Calculated properties

Q: What does r²SCAN+rVV10 give for a film of cubic zirconium oxysulfide (110) on cubic indium antimonide (110)?
A: The separation work is 0.42 J/m², the smallest cross-interface atomic separation is 2.48 Å and the interface dipole potential step ΔV is 0.22 eV.

Task: estimate the r²SCAN+rVV10 result for a film of rhombohedral bismuth telluride (0001) on orthorhombic antimony selenide (101).
Answer: separation work 0.19 J/m², smallest cross-interface atomic separation 3.40 Å and interface dipole potential step ΔV 0.05 eV

Task: estimate the r²SCAN+rVV10 result for P4/mmm FePt(101) on R-3m RbPrSe2(10-14) (remark: this method failed a lab check: work of separation).
Answer: separation work 1.32 J/m²

Task: estimate the r²SCAN+rVV10 result for P63/mmc Lu(0001) on I41/amd YVO4(100) (remark: this method failed a lab check: work of separation).
Answer: separation work 2.58 J/m²

Q: What does r²SCAN+rVV10 give for Ni(111) on MoSi2(001) (molybdenum disilicide structure) (remark: this method failed its lab check)?
A: The ideal work of separation (W<sub>sep</sub>) is 4.52 J/m², the interfacial work of adhesion (bounded above by 2γ of the metal) is 4.52 J/m² and the Young's contact angle is 34 deg.

Q: What does r²SCAN+rVV10 give for Pm-3m Cu3Au(100) on Pmc21 InGaN2(010) [wurtzite (10-10)] (remark: this method failed a lab check: work of separation)?
A: The separation work is 2.37 J/m².

Task: estimate the r²SCAN+rVV10 result for Cc Cu2SiS3(010) on P42/nmc ZrO2(100).
Answer: separation work 1.58 J/m², smallest cross-interface atomic separation 1.66 Å and interface dipole potential step ΔV 2.51 eV

Q: What does r²SCAN+rVV10 give for lead(001) bonded to MoSi-terminated trimolybdenum silicide (001) (A15 structure)?
A: The ideal work of separation (W<sub>sep</sub>) is 1.63 J/m², the interfacial work of adhesion (bounded above by 2γ of the metal) is 0.93 J/m², the Young's contact angle is 0 deg and the metal–substrate distance is 2.38 Å.

Q: What does r²SCAN+rVV10 give for a film of fcc copper(111) on proustite silver thioarsenite (11-20) (remark: this method failed a lab check: work of separation)?
A: The separation work is 1.47 J/m².

Task: estimate the r²SCAN+rVV10 result for molybdenum(110) bonded to dimolybdenum carbide (110) (ζ-Fe2N structure).
Answer: ideal work of separation (W<sub>sep</sub>) 4.59 J/m², interfacial work of adhesion (bounded above by 2γ of the metal) 4.59 J/m², Young's contact angle 69 deg and metal–substrate distance 1.93 Å

Q: What does r²SCAN+rVV10 give for P63/mmc Tc(10-10) on Pna21 CdP2(100) (remark: this method failed a lab check: work of separation)?
A: The separation work is 2.29 J/m².

Q: What does r²SCAN+rVV10 give for a film of hexagonal terbium(0001) on orthorhombic Pd<sub>2</sub>B(110)?
A: The separation work is 3.37 J/m², the smallest cross-interface atomic separation is 2.76 Å and the work function of Tb minus that of Pd<sub>2</sub>B is -0.97 eV.